SevenNet-l3i5 (machine-learned potential) predicts that PbMgSb4O12 [P-31m, #162] has a lowest ω_opt(Γ) (< 0 if imaginary) of 60.28 cm-1.